First-principles data

Formula & Space group & System & Theory & Calculated band gap [eV] \\
\hline
HgGeSb2 & I-42d & (110) surface, 9.0 Å film & PBEsol & 0.00 \\
ZrTe & P-6m2 & - & r²SCAN & 0.00 \\
orthorhombic AlAuB₂V₄ & Amm2 & - & HSE06 & 0.00 \\
rhombohedral C₂TiV₂ & R3̄m & (112̄0) surface plane, film 7.3 angstroms in thickness & PBEsol & 0.00 \\
cubic Ag₃AuIn₈ & Pm3̄m & - & optB88-vdW & 0.00 \\
orthorhombic Ni₂SiSr & Pmmn & (100) surface plane, film 4.0 angstroms in thickness & PBEsol & 0.00 \\
rhombohedral CdInSbSe & R3m & (112̄0) surface plane, film 6.7 angstroms in thickness & HSE06 & 1.61 \\
monoclinic HfPtSe₆Sn & Cm & - & HSEsol & 1.52 \\
ErHCl & R-3m & sheet, 1 layer & rVV10+SOC & 0.00 \\
cubic Ba₂O₆SeSr & Fm3̄m & (110) surface plane, film 8.8 angstroms in thickness & HSE06 & 2.99 \\
AuNi₂Zn & - & (100) slab, ~8 Å thick, indexed on the ordered crystal's axes & HSE06 & 0.00 \\
monoclinic AlAs₂Ga₅P₄ & Cm & - & HSE06 & 1.96 \\
monoclinic GaInTe₃ & C2 & (100) surface plane, film 12.8 angstroms in thickness & HSE06 & 0.74 \\
monoclinic BrHK₂S & P2₁/m & (010) surface plane, film 7.2 angstroms in thickness & PBEsol & 3.02 \\
monoclinic AlAuSe₂ & C2/m & - & HISS & 2.20 \\
monoclinic Os₃Pd₄ & C2/m & - & r2SCAN+SOC & 0.00 \\